Computed values

* GeO2 with an amorphous structure, reaction Ge-O + H2 → Ge-H + H-O of one molecule with one Ge-O bond, at one 1.74 Å bond picked as typical, with the attacked Ge bonded to 4 O, and the leaving O to 2 Ge at an angle of 126° to the bond: r²SCAN+rVV10 (remark: this method missed its lab check on reaction energies; a learned potential made the glass; reducing the cations instead may be far more favourable) reaction free energy ΔG (T = 25 °C, p = 1 bar for each gas) 0.83 eV, reaction free energy ΔG (T = 400 °C, p = 1 bar for each gas) 1.30 eV, reaction free energy ΔG (T = 900 °C, p = 1 bar for each gas) 1.94 eV
* wurtzite AlN with B on 6.25% of the cation sites, stress-free, one quasi-random Al45B3N48 cell, single domain: DFT-LDA (remark: the same calculation in r2SCAN+rVV10 missed its lab check) d33 5.5 pm/V, d31 -2.3 pm/V, d15 -2.7 pm/V, d33,f (clamped film, along c) 4.15 pm/V
* hydroxylated monoclinic HfO2(-111), with 2.3 terminal OH and 2.3 bridging OH per nm², C atom (bonded to 2 H and 2 C) of intact adsorbed (3-aminopropyl)triethoxysilane, coverage 0.76 per nm²: r²SCAN+rVV10 (remark: partly dissociated, with a bond stretched by over 18%; a bond of the surface opens) bond distance R(C–H) 1.09 Å, r(C-C) 1.53 Å, height relative to the topmost heavy atom of the surface before adsorption 1.6 Å
* hydroxylated (101) face of α-cristobalite SiO2 with 4.9 OH nm⁻² present as single silanols, band of the skeletal bend at N bonded to two C and Si (mixed with the skeletal bend at Si bonded to two C, N and O; one mode per cell) at the reacting site after the step O-H* + SiMe2(NMe2)2 → O-SiMe2(NMe2)* + HNMe2, 1.6 nm² cell: rev-vdW-DF2 (remark: not checked against measurements; the product may have lower forms; less sure, as it couples to atoms that were held) out-of-plane IR intensity per cell 45 km/mol
* beta-Ga2O3 in C2/m, Fe replacing Ga, on the Ga site with 6 O neighbours at a mean 2.00 Å, net spin 4 μB at charge +1 and 5 μB at charge 0: HSE06 hybrid DFT (remark: the spin is unsure) generalized coordinate change ΔQ, charge states +1/0 2.09 amu^½ Å, peak atomic displacement for the +1/0 charge-state pair 0.16 Å
* zinc-blende AlAs, B replacing As, charge -2: r2SCAN meta-GGA B–Al interatomic distance (4 closest Al neighbours) 2.07 Å, k_stretch(B–Al) for the 4 nearest Al atoms 8.3 eV/Å²
* hexagonal Os in P63/mmc, Al diffusing by the vacancy mechanism, on Os's site, paired with a vacancy of Os: r2SCAN meta-GGA Bader charge on Al at the saddle point 2.24 e, Al magnetic moment at the saddle point 0.0 μ_B, defect relaxation volume in the saddle-point configuration -1.5 Å³, minimum Al-Os distance at the transition state 2.46 Å
* 4H-SiC, F-vacancy pair (F_C–V_Si), 4H polytype, charge +1, spin 1, on the hexagonal site of Si and the quasi-cubic site of C, about Cs symmetry, nucleus: C with 4 Si at 1.88 to 1.90 Å, 2.98 Å from the atom with the most spin, mean of 4 alike: DD-PBE0 on HSE06 geometries isotropic ¹³C hyperfine coupling constant 6.37 MHz, anisotropic ¹³C HFC A_aniso (A∥ = A_iso + 2A_aniso) 1.64 MHz, Voronoi spin population of the atom 0.030 electrons
* gas-phase oxidative addition Ru(cod)(CO)2 + NH3 → RuH(NH2)(cod)(CO)2, cod: 1,5-cyclooctadiene: r²SCAN-D4//ωB97X-D3(BJ) (remark: the same calculation in ωB97M-V missed its lab check on transition metals' reaction enthalpies) 298 K reaction enthalpy 6.0 kJ mol⁻¹
* a-InGaZnO4 (low density, 5.53 g/cc), O atom (bonded to 1 In, 1 Ga and 1 Zn; 2.78 Å from the defect) at interstitial H (charge -1; as H on metal; nearest metals Zn at 1.6 Å, Zn at 1.7 Å, Zn at 2.5 Å, Zn at 2.9 Å and Zn at 3.1 Å): r2SCAN meta-GGA (remark: such values missed their lab check; a learned potential made the glass; usually not the lowest form at this charge; includes a lasting rearrangement of the glass) C_Q (e²qQ/h) of ¹⁷O 4.61 MHz, EFG asymmetry parameter η 0.44
* aqueous Si–N bond cleavage by HF at a Si(OH)-NH corner site of the Si4(NH)6 cage model of silicon nitride (other corners H-terminated), 3 further explicit waters, etchant at 1 mol/L, an alternative to the lowest path found, associative path: ωB97M-V/C-PCM//B3LYP-D4 (remark: this method missed its lab check; ωB97M-V's Si-N barriers are far below those from measured etch rates) Gibbs free energy barrier at 25 °C (largest rise from the reactants or any preceding minimum) 56.9 kJ mol⁻¹
* HCl adsorbed on amorphous Si3N4 with 4.3 F and 4.3 NH per nm², coverage 0.86 per nm², intact: r²SCAN+rVV10 (remark: one small patch, and a learned potential made the glass; the surface is metastable, as it has a lower form) closest H···N hydrogen-bonding contact, adsorbate Cl-H as donor 1.68 Å, largest change in Cl–H bond distance upon adsorption 0.079 Å